{"compound": "B2CNi2Zr", "space_group": "I4/mmm, #139", "method": "r2SCAN meta-GGA", "net spin moment [Bohr magnetons per atom]": 0.00}